Simulation summary

## short-circuited Mo(110)/wurtzite Al0.67Sc0.33N(0001)/Mo(110) capacitor, 8 cation planes thick, ordered alloy with zigzag chains of the rarer cation, bcc Mo strained to fit the film, single domain, with 1/3 F added for each outermost cation at its top interface, at the bottom electrode
PBEsol with a finer k-mesh on r2SCAN+rVV10 geometries results
remark: the same calculation in r2SCAN+rVV10 missed its lab check; an interface reacted; includes any change in the interface's bonding
change in electron Schottky barrier height on polarization reversal (P away from minus toward the electrode): -0.34 eV